DFT results

Crystal; Symmetry; Case; Theory; Remark; ¹⁴N HFC principal value A_ii (lowest in magnitude) [MHz]; ¹⁴N A-tensor eigenvalue of intermediate magnitude [MHz]; A(¹⁴N) principal value (largest in magnitude) [MHz]; Core contribution to A_iso(¹⁴N) [MHz]
c-boron nitride; -; defect pair of a boron vacancy and sulfur incorporated on the nitrogen sublattice, charge -1, spin 1/2, about C3v symmetry, nucleus: N with 4 B at 1.57 Å, 2.87 Å from the atom with the most spin, mean of 3 alike; HSE06; -; 2.97; 2.97; 6.25; -0.95
wurtzite aluminum nitride; P6₃mc; defect pair of an interstitial hydrogen atom and zinc incorporated on the aluminum sublattice, charge -1, spin 1/2, about Cs symmetry, nucleus: N with 4 Al at 1.88 to 1.91 Å, 2.33 Å from the atom with the most spin; HSE06; this charge is never the stable one; 5.67; 5.73; 14.5; -2.58
α-gallium(III) nitride; -; strontium incorporated on the gallium sublattice, charge +1, spin 1, about Cs symmetry, nucleus: N with 3 Ga at 1.96 to 1.99 Å and 1 Sr at 2.34 Å, with the most spin, mean of 2 alike; HSE06; -; -3.37; -3.55; 52.0; -18.9
sinoite (disilicon dinitride oxide); -; defect pair of oxygen on the nitrogen site and nitrogen on the oxygen site, charge +1, spin 1/2, about C1 symmetry, nucleus: N with 3 Si at 1.72 Å, 2.68 Å from the atom with the most spin; HSE06; -; 4.69; 4.80; 14.6; -3.03